First-principles data

Formula, Space group, Case, Theory, Remark, Energy relative to the ordered I-4m2 structure [meV atom⁻¹]
Al3As2Sb, C2221, -, PBEsol+D3, doubtful: it includes the strain energy of another functional's geometry, -7.035
InGa2As3, No. 21, -, DFT (PBE), -, -0.542
Hg3SeTe2, No. 20, -, r²SCAN+D4, doubtful: it includes the strain energy of another functional's geometry, -2.925
GeSc2Te4, Cccm, -, DFT (PBEsol), -, 13.08
In3P2As, No. 21, -, DFT (PBE), -, -0.216
In2AlSb3, No. 20, -, PET-OMat-S (machine-learned potential), -, -4.413
In3PAs2, No. 20, -, r2SCAN meta-GGA, -, -1.566
InGa2N3, No. 21, -, r2SCAN meta-GGA, -, 2.022
NaAgPdH4, P4/nmm, -, r2SCAN meta-GGA, doubtful: it includes the strain energy of another functional's geometry, -4.288
SnBi2Te4, No. 67, -, GFN1-xTB (tight binding), -, 17.86
GeScInTe4, No. 67, -, PW91, doubtful: it includes the strain energy of another functional's geometry, -5.847
Ti3Pt3Ge2Si, No. 21, -, HSE03, doubtful: it includes the strain energy of another functional's geometry, -0.567
Zn3SeTe2, No. 119, Imm2-ordered, Stillinger-Weber (force field), -, 0.004
YSc2InN4, No. 67, -, DFT (PBEsol), -, -6.424
CaMgNH, No. 74, -, DFT (PBE), -, -98.82
Ga3PSb2, C2221, -, DFT (PBEsol), doubtful: it includes the strain energy of another functional's geometry, -22.93
TiMoN, No. 109, -, SevenNet-l3i5 (machine-learned potential), -, -30.84
FeNiB2, No. 74, -, MACE-MPA-0 (machine-learned potential), -, 17.82
KRbSeBr6, No. 129, -, r²SCAN+D3(BJ), doubtful: it includes the strain energy of another functional's geometry, -0.474
Al2BP3, No. 20, C2-ordered, PET-OMAD-S (machine-learned potential), -, -76.18
HfSnS4, No. 24, -, DFT-LDA, doubtful: it includes the strain energy of another functional's geometry, -9.637
Al3PAs2, C2221, -, DFT-LDA, doubtful: it includes the strain energy of another functional's geometry, -1.962
Cd2HgTe3, No. 20, -, r²SCAN+rVV10, doubtful: it includes the strain energy of another functional's geometry, 0.518
In3Sb2As, C222, -, DFT (PBE), -, -1.521